DFT results

Calculations on boron interstitial at the 30-degree Si-core basal-plane Shockley partial in hexagonal SiC [P6_3mc] (4H polytype, Burgers vector 1/3⟨1-100⟩, line along ⟨11-20⟩, glide plane (0001), core structure: glide set, with its core atoms paired along the line, one defect per 12.3 Å of line) with HSE06 on r2SCAN geometries (remark: not checked against measurements) yield a most stable charge state at the dislocation core with the Fermi level at mid-gap of 1 e, an equilibrium charge state q in the bulk for E_F = E_VBM + E_g/2 of 1 e, a (+1/0) transition level above the bulk valence band maximum for the defect at the dislocation core of 2.41 eV, a (0/-1) transition level above the bulk valence band maximum for the defect at the dislocation core of 2.43 eV, a bulk defect level (+3/+2) above E_v of 1.02 eV and a bulk defect level (+2/+1) above E_v of 1.48 eV.